Computed values

We ran HSE06 on Mn₂GeO₄ (manganese orthogermanate) in Fd-3m (remark: with a line 80% as strong at 261 cm⁻¹) and found that its frequency ω of the mode with the highest IR intensity at the HSE06 level is 634 cm⁻¹.
We ran HSE06 on K₂FeGeO₄ in I-4 and found that its frequency ω of the mode with the highest IR intensity at the HSE06 level is 710 cm⁻¹, its maximum IR mode intensity calculated with HSE06 is 1277 km/mol per formula unit, its total IR intensity per unit volume (HSE06) is 32.65 km/mol per Å³, its strongest IR line intensity normalized to the sum of all IR intensities, calculated with HSE06 is 32 % and its maximum phonon frequency ω_max at Γ (HSE06, no NAC) is 780 cm⁻¹.
When Li2MgF4 in R-3m is calculated with HSE06 (remark: with a line 82% as strong at 206 cm⁻¹), the frequency ω of the mode with the highest IR intensity at the HSE06 level is 511 cm⁻¹.
When BaCu₂O₂ in I4₁/amd is calculated with HSE06 (remark: with a line 93% as strong at 557 cm⁻¹), the frequency ω of the mode with the highest IR intensity at the HSE06 level is 607 cm⁻¹.